We ran r2SCAN on Ba5Sr3Au4 [Cm] and found that its density is 5.064 g/cm³, its mean distance to the nearest neighbour is 3.186 Å, its lattice constant a is 16.20 Å, its lattice constant b is 9.358 Å, its lattice constant c is 7.513 Å and its β of the conventional cell is 90.12 °.